DFT-r2SCAN gives Ti2Ag5Au [Cmmm, No. 65] a mean distance from Ag to its 12 nearest neighbours of 2.887 Å.